Simulation summary

DFT (r2SCAN) run on YBiO4 (space group P2/c, no. 13) finished: electronic part of the relative permittivity at the r²SCAN level = 5.55